Calculated properties

Within r²SCAN+rVV10, one H2O molecule in Na₂Si₂O₅ (amorphous) (site of lowest insertion energy in one supercell, nearest atom of the unperturbed glass 2.28 Å from its center, tightest contact H–O 1.58 Å, thermal motion neglected) (remark: a learned potential made the glass; bonds of the glass change; for the intact gas, which may also react with the glass) is found to have an overall charge on the molecule by Bader partitioning of -0.08 e, a maximum intramolecular bond distance of 1.009 Å, a displacement of the most displaced atom of the amorphous host of 0.90 Å and a glass strain energy of 0.51 eV.